{"compound": "YPd₂Si₂(100)", "space_group": "I4/mmm", "system": "8.2 Å film", "method": "DFT-PBEsol", "remark": "doubtful", "DOS near EF (about ±0.2 eV) [states/eV per atom]": 0.583}
{"compound": "Fr₄OCl₂(100)", "space_group": "I4/mmm", "system": "8.7 Å film", "method": "DFT-PBEsol", "surface energy γ [J m⁻²]": 0.11}
{"compound": "In₃NPSb", "space_group": "Cm", "method": "DFT-HSE06", "DOS near EF (about ±0.4 eV) [states/eV per atom]": 0.130}
{"compound": "Ti₃TaC", "space_group": "C2/m", "system": "neutral tantalum vacancy, 30-atom cell, from the pure elements", "method": "r2SCAN+SOC", "remark": "doubtful: it includes the strain energy of another functional's geometry", "formation energy E_f [eV]": 2.59}